Simulation summary

Cu1 Sc1 Sr1 Te3 [P2₁/m, No. 11]
functional: PBEsol
frequency of the lowest Γ-point optical mode (negative values denote imaginary frequencies): 35.04 1/cm

InAl2C [P63/mmc], Pb substituting for In, 1 in 8
functional: SOGGA
electronic density of states near the Fermi level (within about 0.4 eV): 0.165 states/eV per atom

Au1 Co8 [I4/mmm, No. 139]
functional: EAM (force field)
remark: without LO-TO splitting
maximum zone-center phonon frequency (no LO-TO splitting): 267 1/cm

Heusler YCu2In [Fm-3m], (110) surface, 4.6 Å film
functional: HSE06
remark: doubtful
electronic density of states near the Fermi level (within about 0.2 eV): 0.418 states/eV per atom